{"compound": "a-InGaZnO4", "system": "O atom (bonded to 1 Ga and 3 Zn; 3.41 Å from the defect) at interstitial H (charge +1; as a hydroxyl; nearest metals Zn at 2.3 Å, Ga at 2.4 Å, Zn at 2.8 Å, In at 3.0 Å and Ga at 3.1 Å)", "method": "r²SCAN", "remark": "such values missed their lab check; a learned potential made the glass; the structure isn't a minimum in HSE06; includes a lasting rearrangement of the glass", "¹⁷O quadrupolar coupling constant C_Q [MHz]": 2.81, "EFG asymmetry parameter η": 0.53}